AgCuCdGeSe4 (I-4)
functional: HSE06+D3
computed band-gap energy: 0.95 eV

SbAsSe3 (P21/c)
functional: HSE
computed band-gap energy: 1.71 eV